Computed values

bare RuAl (110) substrate, surface Al atom (bonded to 6 Ru and 3 Al, and to S of the adsorbate; level with the adsorbate-free surface's top heavy atom) beside intact adsorbed COS, surface concentration Γ = 1.00 nm⁻²
functional: PBEsol ΔSCF on r2SCAN+rVV10 geometries
remark: its lab check passed, but had no case like this; its calibration, in a metal, may not carry over; at best metastable, as a reacted form is lower
Al 2p3/2 BE (vs. EF, one-point calibration to experiment): 72.19 eV

gas-phase dissociative ionization e⁻ + Ni(OMe) → Ni⁺ + OCH3 + 2 e⁻
functional: CCSD(T)//ωB97X-D3(BJ)
remark: not checked against measurements; spin-contaminated
thermodynamic threshold (T = 0 K): 10.47 eV

elementary step cyclo[CH2CH2CH2CH2CH]* ⟶ cyclo[CH2CH2CH2CHCH]* + H* on the Si-terminated (111) facet of TiSi2 in the C54 structure
functional: rev-vdW-DF2
C-H bond length in the transition state (breaking bond): 1.80 angstrom
TS imaginary mode frequency with a frozen slab (absolute value): 792 cm^-1
net atomic Bader charges summed over the adsorbate in the transition state: -0.61 e
change in forward activation energy on including zero-point energy: -0.20 eV

reaction Ru(Cp)* → Ru(cyclo[CCHCHCHCH])* + H* on Ru(0001) precovered with 3.9 O per nm², cell cross-section 1.02 nm^2
functional: rev-vdW-DF2
C-H bond length in the transition state (breaking bond): 1.57 angstrom
TS imaginary mode frequency with a frozen slab (absolute value): 755 cm^-1
net atomic Bader charges summed over the adsorbate in the transition state: -0.02 e
change in forward activation energy on including zero-point energy: -0.17 eV